Calculated properties

Calculations on HfO₂ (polar orthorhombic, No. 29) doped with Al and V on 6.25% and 6.25% of the cation sites respectively (no applied stress, one quasirandom Hf₂₈Al₂V₂O₆₄ supercell, single-domain homogeneous reversal, Pbcm-mediated, O crossing from one side of the cation planes to the other) with DFT-PBEsol (remark: not checked against measurements) yield an energy barrier for polarization reversal of 134.1 meV per formula unit, an end-point energy difference of the switching path (final minus initial) at fixed dopant arrangement of -6.9 meV per formula unit and a P_sp (half the switching charge along c) of 89.0 μC cm⁻². Calculations on the aqueous oxidation of the Si-H bond of SiH-H on an edge of a ten-atom cage cut from silicon and capped with H, as on a (100) face (a cluster model of silicon) by H2O2 with F⁻ (extra explicit H2O: 3, etchant: 1 M and preassociated, oxidation: multistep) with LC-ωPBE-D3(BJ)/SMD//B3LYP-D4 (remark: this method missed its lab check) yield a Δ‡G at 25 °C (greatest increase from the reactants or any preceding local minimum) of 150.2 kJ mol⁻¹ and a log₁₀(k_TST/s⁻¹) per bond (25 °C, [preassociated etchant] = 1 M) of -13.5. Calculations on a regular Si-Si bond with added OH near the interface of Si4O5N2 on Si(001) (1.0 Å on the silicon side of interface no. 1) with hybrid DFT (HSE06) (remark: one site in one model; a lower structure may be missing; the defect moves or rebonds away from this site; this method missed its lab check) yield a thermodynamic charge-state transition energy (+1/-1) from the top of the silicon valence band of 0.96 eV. Calculations on an O atom (neighbours In at 2.09 Å (which has 5 O), In at 2.09 Å (5 O), Zn at 2.17 Å (5 O), In at 2.39 Å (7 O)) in a-InGaZnO (In:Ga:Zn = 3:2:1) (defect-free, melt-quenched sample 6) with DFT (r2SCAN) (remark: not checked against measurements; a learned potential made the glass) yield an initial-state oxygen 1s core-electron binding energy minus its mean value in the film without defects of 0.33 eV. Calculations on a Ti atom (in C6H14O2Ti; bonded to 2 O, and to 2 O of the surface) of the adsorbed product of the step O-H* + O-Ti(OiPr)3* → (O)2Ti(OiPr)2* + iPrOH (earlier: Ti(OiPr)4 binds at O-H and loses OiPr as iPrOH) on amorphous InGaZnO4 with 6.9 OH per nm² (coverage 0.86 per nm²) with HSE06 ΔSCF on r2SCAN+rVV10 geometries (remark: not checked against measurements; one small patch, and a learned potential made the glass; the surface is metastable, as it has a lower form; the product may have lower forms; less sure for a transition metal in a compound) yield a core-level Ti 2p3/2 binding-energy shift (relative to Ti bonded to 4 O in gaseous Ti(OiPr)4) of -0.52 eV. Calculations on a stack of α-In2Se3 (fourfold side down), α-In2Se3 (fourfold side down) and α-In2Se3 (fourfold side up) (bottom to top) in AbBcA CbBaC AcBbA stacking (stacking listed bottom to top, anions in uppercase) with rev-vdW-DF2 (remark: not checked against measurements; rough, as the gap is nearly or fully closed; sensitive to the choice of valence shells) yield an interlayer E_bind (per interface) of 16.80 meV/Å². Calculations on an O atom (bonded to 1 Ga and 2 Zn; to 2 Ga and 1 Zn without the defect; 3.11 Å from the defect) at an O vacancy (charge +2; the missing O was bonded to 1 Ga and 2 Zn; nearest metals Zn at 2.5 Å, Zn at 2.5 Å, Ga at 2.8 Å, Ga at 3.1 Å and Ga at 3.4 Å) in amorphous gallium zinc oxide with an atomic Ga:Zn ratio of 1:1 with DFT (r2SCAN) (remark: not checked against measurements; a learned potential made the glass; includes a lasting rearrangement of the glass; without the cell's charged background, about 0.2 eV higher per unit of positive charge; with the core hole its sign may differ) yield an initial-state oxygen 1s core-electron binding energy minus its mean value in the film without defects of -0.14 eV and an initial-state O 1s core-level binding energy shift relative to the same atom in the defect-free structure of -0.27 eV. Calculations on cubic SrTiO₃ (Pm-3m) with Nb/(Nb+Ti) = 3.7% (6.2×10²⁰ cm⁻³) (neutral dopants arranged periodically, fixed undoped r2SCAN cell, without spin-orbit interaction) with DFT (r2SCAN) (remark: the same calculation in HSE06 missed its lab check; forms that distort the whole host were lower) yield a calculated shift in bandgap energy from the undoped to the doped crystal (host-like band edges) of 0.052 eV. Calculations on the reaction AlMe2(OiPr) → AlMe(OiPr)* + Me* (dissociative adsorption) on clean anatase (101) face of TiO₂ (computational cell spanning 1.16 nm^2) with HSE06-D3(BJ)//r2SCAN+rVV10 (remark: not checked against measurements) yield an E(pre-reaction complex) − E(surface) − E(gas-phase reactant) of -2.72 eV, a reaction energy relative to the separated reactants of -2.97 eV and a ΔE from isolated reactants to the product in its lowest-energy configuration found of -3.19 eV. Calculations on a N vacancy defect complexed with an As-for-N substitution in hexagonal GaN (N↑ − N↓ equivalent to 0 μB at q = +1 and 1 μB at q = 0, higher-lying local minimum at q = +1) with DD-r2SCAN yield a ΔQ (+1/0) of 3.16 amu^½ Å and a maximum displacement of any atom between the q = +1 and q = 0 geometries of 0.21 Å. Calculations on the product complex of the gas-phase ligand exchange MoOCl4 + Al(N(CH3)2)3 → MoO(N(CH3)2)Cl3 + Al(N(CH3)2)2Cl (singlet state) with ωB97X-D3(BJ) yield a Mo–Cl separation for the bond that undergoes scission in the reaction of 2.49 Å, a Mayer bond order for the molybdenum–chlorine bond that undergoes cleavage in the reaction of 0.71, an Al–N separation for the bond that undergoes scission in the reaction of 1.93 Å, a Mayer bond order for the aluminum–nitrogen bond that undergoes cleavage in the reaction of 0.62, a Mo–N distance (bond formed in the reaction) of 2.35 Å and a bond order (Mayer) of the Mo–N bond formed on going from reactants to products of 0.44. With ωB97X-D3(BJ), we obtain for the gas-phase ligand exchange WHF5 + SiH4 → WH2F4 + SiH3F a 298 K reaction entropy at 1 bar of 4.6 J/(mol K) and a zero-point vibrational energy contribution to the heat of reaction of 5.8 kJ mol⁻¹. With PBEsol on r2SCAN geometries, we obtain for an added Mo atom in a-SiN:H (H content 20 at.%) (average of the lowest-energy sites of the cells) (remark: not checked against measurements; the glass is a bond-switching model; this method may prefer other sites) a charge-state transition level (2+/+) referenced to the VBM of 0.65 eV. With HSE06 on r2SCAN geometries, we obtain for an O atom (bonded to 2 In and 1 Zn at 1.94 to 2.15 Å) in amorphous indium zinc oxide with an atomic In:Zn ratio of 2:1 (defect-free, melt-quenched sample 3) (remark: such values missed their lab check; a learned potential made the glass) a ¹⁷O quadrupole coupling C_Q (eQV_zz/h) of 4.26 MHz. Calculations on one additional Cl atom incorporated in an amorphous Ta₅₀Si₂₀N₃₀ matrix (individual cell, minimum-energy site, local environment: Ta at 2.46, 2.50, 2.51, 2.57 Å) with DFT (r2SCAN) (remark: a learned potential made the glass) yield a Bader atomic charge q(Cl) of -0.78 e, an approximate partial volume of Cl of 6.7 Å3 and a largest shift in a host atom's position (one tantalum atom) of 1.44 Å. Calculations on the reaction O-H* + YCp3 → O-Y(C5H5)2* + CpH (first ligand exchange) on hydroxylated cubic bixbyite Y₂O₃(111) with 3.1 bridging OH groups per nm² (1.94 nm² simulation cell) with r2SCAN+rVV10 yield a d(Y-O) of the new bond, product of 2.36 Å. Calculations on the gas-phase oxidative addition CuCp + SiH2Cl2 → Cu(SiH2Cl)CpCl with transition-state theory with Eckart tunneling on PBE0-D3(BJ)//ωB97X-D3(BJ) (remark: the same calculation in ωB97M-V missed its lab check on rates; overstated, as the saddle lies below the reactants; may be far slower at low pressure) yield a log₁₀[k_∞(100 °C)/(cm³ molec⁻¹ s⁻¹)] of -9.5, a log₁₀[k_∞(200 °C)/(cm³ molec⁻¹ s⁻¹)] of -9.6, a log₁₀[k_∞(300 °C)/(cm³ molec⁻¹ s⁻¹)] of -10.0 and a log₁₀[k_∞(400 °C)/(cm³ molec⁻¹ s⁻¹)] of -10.6. Calculations on a Ca-for-W substitution in Si₂W [No. 139] (chemical-potential range limited by precipitation of the pure elements or by vacancies forming spontaneously, without other compounds as competing phases) with RPBE on r2SCAN geometries (remark: not checked against measurements; may not be converged with the cell's size) yield a defect formation energy of dissolved Ca, W-rich chemical potentials, bulk Ca reference of 3.72 eV and a defect formation energy of dissolved Ca, Si-rich chemical potentials, bulk Ca reference of 2.81 eV. Calculations on an O atom (neighbours Ga at 1.85 Å (which has 4 O), In at 2.10 Å (6 O), In at 2.11 Å (6 O)) in a-InGaZnO (In:Ga:Zn = 1:2:1) (sample 6, generated by quenching, no defect introduced, smeared by 1 eV, energy axis anchored to the peak position measured for ZnO) with LAK with a full core hole on r2SCAN geometries (remark: such values missed their lab check; a learned potential made the glass) yield a photon energy at which the O K-edge absorption cross section first reaches 0.25 Mb of 531.83 eV, an intensity-weighted mean energy of the O K-edge absorption (528–548 eV) of 538.46 eV, an O K-edge XAS peak position (1st of 2 peaks) of 533.7 eV and an E_peak (O K-edge XAS, 2nd of 2 peaks) of 538.3 eV. Calculations on a Co-for-Ga substitution in β-Ga₂O₃ (Ga site, CN = 6 (O), d_avg = 2.00 Å, M = 1 μB (q = +1), 0 μB (q = 0)) with HISS (remark: the spin is unsure; such values missed their lab check) yield a free-to-bound emission linewidth at 0 K (electron capture in charge state +1) of 0.53 eV. With DFT-PBEsol, we obtain for disorder due to antisite defects in Al₃Cu₂ [No. 164] (degree of long-range order η = 0.75, 1 for perfect order, 0 for a random alloy) (remark: a cell changed shape, which a film might not allow) a mass density of 4.68 g/cm3 and a volume change relative to the perfect crystal with the same number of lattice sites (uncertainty at least 0.5 percentage points) of 1.5 %. Calculations on gaseous MnMe2 (name: dimethylmanganese) with G0W0@ωB97X-D3(BJ)//ωB97X-D3(BJ) (remark: not checked against measurements) yield an IE of occupied level 7, numbered from the top with degenerate levels merged of 13.3 eV, an IE of occupied level 8, numbered from the top with degenerate levels merged of 13.3 eV, an IE of occupied level 9, numbered from the top with degenerate levels merged of 13.9 eV and an IE of occupied level 10, numbered from the top with degenerate levels merged of 21.2 eV. With PBEsol on r2SCAN geometries, we obtain for vacancy-mediated migration of Al in Mo₃Si [No. 223] (substitutional on the Mo site, paired with V_Mo) (remark: not checked against measurements; an upper bound; activation energies built on it missed their lab check) a migration barrier in all three dimensions of 2.51 eV and a highest saddle-point energy for solute jumps, relative to the most stable solute–vacancy pair of 1.53 eV. Calculations on the solute Ge on the (111) surface of Cu [Fm-3m] (unreconstructed, with the A step (close-packed, with a square microfacet), on the vicinal (557) surface with terraces 12.4 Å wide, one Ge per 7.6 Å of step, with Ge in place of a top-layer Cu atom at the step's foot) with DFT-PBEsol yield a height relative to the unrelaxed step edge of -1.87 Å, a Δx from the unrelaxed step edge (+x towards the lower terrace) of 1.59 Å and a d_min(Ge-Cu) of 2.46 Å.